First-principles data

Compound & Symmetry & Case & Theory & Zero-phonon line energy E_ZPL for capture of a hole by the defect with charge 0 [eV] & Relaxation energy for hole capture in charge state 0 [eV] & avg. phonon energy (h⁺ capture at q = 0) [meV] & Lower limit on the Huang–Rhys factor for hole capture by a center of charge 0 & Classical hole capture barrier (q = 0) [eV] & PL band maximum ħω_max for radiative capture of a VBM hole in charge state 0 [eV] \\
\hline
ZnInGaO4 & R3m & Cr on Ga's site & r²SCAN with HSE06 band edges & 1.96 & 0.96 & 67 & 14.4 & 0.26 & 1.00 \\